With r²SCAN, we obtain for the lanthanum palladium platinum phosphide La₂Pd₃PtP₄ (space group P4̄m2) a mean atomic volume of 18.0 Å3/atom. With r²SCAN, we obtain for HfPd₄Zn₂Sn intermetallic (space group P4/mmm) a small-sphere absorption in water over the 400–700 nm range of 17 μm²/μm³ and a small-sphere absorption in water over the 700–1350 nm range of 7.5 μm²/μm³. With r²SCAN+rVV10 shifted to the HSE06 gap, we obtain for ordered NaBa₀.₅Ca₀.₅Br₃ (space group R3) a direct-transition absorption onset at α = 1 × 10⁴ cm⁻¹ of 5.80 eV, a calculated absorption onset relative to the band gap of 0.07 eV, a direct-transition absorption onset at α = 10 × 10⁴ cm⁻¹ of 6.39 eV, an α at 589 nm (direct transitions only) of 0.00 per μm and an ideal solar conversion efficiency of a 0.5 micron thick PV cell without phonon-assisted absorption of 0.0 %. With r²SCAN+rVV10, we obtain for the ytterbium iodide YbI₂ (space group P3̄m1) a mean atoms-in-molecules (AIM) basin volume for Yb of 17.8 Å3 and a mean atoms-in-molecules (AIM) basin volume for I of 49.4 Å3.